Relaxed structures from a DFT study of Ca on Ga's site in GaAl3P4 (P-43m)

They can include metastable forms and reference structures, such as a clean host or a free molecule. Learned potentials proposed many of the starting structures, and made any amorphous part.

A periodic cell (Al18CaGa5P24, charge -1), relaxed in DD-RSH-CAM:
48
Lattice="-5.4726 -5.4726 5.4726 -5.4726 5.4726 5.4726 -5.4726 0 -10.9453" pbc="T T T"
P -6.817 1.336 -6.879
Al -8.166 -2.689 -5.45
Ga -5.445 0.005 -5.515
Al -8.171 2.686 -5.502
P -6.794 -1.327 -4.105
P -9.573 1.374 -4.105
P -9.395 -3.92 -3.924
Al -13.648 -0.033 -2.751
Al -2.769 0.023 -2.783
Al -10.922 -2.688 -2.7
Al -5.47 -2.729 -2.731
Al -8.21 0.005 -2.75
Al -10.967 2.683 -2.696
P -4.079 -1.383 -1.388
P -6.845 1.382 -1.396
P -9.557 4.08 -1.387
P -6.822 -4.085 -1.333
P -9.576 -1.318 -1.334
P -12.325 1.335 -1.323
Ga -5.46 0.005 -0.058
Al -8.207 -2.71 -0.003
Al -8.207 2.728 -0.003
Ga -10.954 0.004 0.051
P -9.593 -4.085 1.327
P -6.839 -1.316 1.326
P -4.09 1.336 1.318
P -12.335 -1.383 1.381
P -9.57 1.381 1.389
P -6.857 4.081 1.379
Al -10.946 -2.728 2.724
Al -5.493 -2.688 2.692
Al -8.204 0.006 2.742
Al -2.768 -0.034 2.746
Al -5.449 2.685 2.691
Al -13.645 0.023 2.776
P -7.018 -3.921 3.917
P -3.953 3.922 3.947
P -4.12 -1.376 4.119
P -9.618 -1.329 4.098
P -6.842 1.374 4.099
Al -8.247 -2.691 5.443
Ca -5.474 -5.443 5.474
Ga -10.968 0.004 5.506
Ga -5.471 -0.003 5.469
Al -8.246 2.685 5.495
P -6.822 -1.375 6.819
P -9.6 1.335 6.873
P -6.995 3.917 6.997

A periodic cell (Al18CaGa5P24, net moment 1 μB), relaxed in DD-RSH-CAM with forces of up to 0.10 eV/Å left:
48
Lattice="-5.4726 -5.4726 5.4726 -5.4726 5.4726 5.4726 -5.4726 0 -10.9453" pbc="T T T"
Al -8.202 -0.045 -8.179
P -9.456 3.968 -6.947
P -9.563 -1.376 -6.792
P -6.808 1.338 -6.849
Ga -10.928 0.004 -5.459
Ga -5.44 -0.021 -5.504
Al -8.181 2.696 -5.485
Al -8.155 -2.73 -5.429
P -12.269 -1.38 -4.106
P -6.794 -1.342 -4.096
P -9.553 1.364 -4.089
P -9.449 -3.992 -3.978
P -12.407 3.963 -3.978
Al -2.809 -0.066 -2.818
Al -10.902 -2.725 -2.697
Al -13.631 -0.043 -2.72
Al -8.199 -0.009 -2.738
Al -10.943 2.689 -2.701
P -4.077 -1.411 -1.357
P -6.835 1.374 -1.384
P -9.543 4.072 -1.376
P -6.832 -4.095 -1.342
P -9.575 -1.333 -1.338
P -12.298 1.333 -1.322
Ga -5.453 0 -0.053
Al -8.201 -2.713 -0.012
Al -8.201 2.717 0.004
Ga -10.943 -0.009 0.057
P -9.581 -4.076 1.338
P -6.834 -1.335 1.346
P -12.33 -1.391 1.388
P -4.088 1.309 1.353
P -9.564 1.379 1.396
P -6.827 4.061 1.384
Al -10.948 -2.73 2.733
Al -5.388 -2.654 2.661
Al -8.196 0.013 2.747
Al -10.943 2.731 2.745
Al -5.43 2.683 2.73
Al -13.661 0.008 2.76
P -7.187 -3.75 3.743
P -9.604 -1.334 4.099
P -6.832 1.361 4.111
Ca -5.614 -5.322 5.33
Al -8.288 -2.654 5.533
Ga -10.977 0.005 5.499
Al -8.205 2.683 5.517
P -9.572 1.307 6.864

A periodic cell (Al18CaGa5P24, charge +2, net moment 3 μB), relaxed in DD-RSH-CAM:
48
Lattice="-5.4726 -5.4726 5.4726 -5.4726 5.4726 5.4726 -5.4726 0 -10.9453" pbc="T T T"
Al -8.272 0.047 -8.14
P -6.798 1.353 -6.857
P -9.591 -1.371 -6.81
Al -8.16 -2.684 -5.471
Ga -10.943 0.024 -5.471
Ga -5.437 -0.006 -5.472
Al -8.123 2.68 -5.425
P -6.817 -1.332 -4.095
P -9.567 1.375 -4.107
P -9.434 -3.952 -3.968
P -12.585 3.82 -3.818
Al -2.784 -0.014 -2.792
Al -13.607 0.05 -2.794
Al -10.943 -2.682 -2.706
Al -5.479 -2.73 -2.745
Al -8.198 0.014 -2.739
Al -10.872 2.68 -2.655
P -14.774 -1.641 -1.641
P -6.838 -4.067 -1.356
P -4.104 -1.366 -1.384
P -9.563 -1.33 -1.361
P -6.843 1.392 -1.387
P -9.545 4.11 -1.361
P -12.312 1.359 -1.334
Al -8.205 -2.706 -0.006
Ga -10.919 0 0.041
Ga -5.489 0.003 -0.05
Al -8.204 2.724 0
P -9.58 -4.063 1.342
P -4.094 1.347 1.334
P -12.305 -1.36 1.384
P -6.85 -1.328 1.355
P -9.57 1.394 1.383
P -6.855 4.109 1.359
Al -10.936 -2.729 2.738
Al -5.449 -2.666 2.691
Al -8.212 0.02 2.734
Al -5.525 2.679 2.657
Al -13.644 -0.001 2.768
P -7.036 -3.895 3.91
P -9.599 -1.325 4.088
P -6.839 1.375 4.105
Al -8.285 2.674 5.425
Ca -5.515 5.318 5.437
Al -8.267 -2.663 5.484
Ga -10.979 0.002 5.462
P -6.819 -1.371 6.819
P -9.611 1.347 6.857
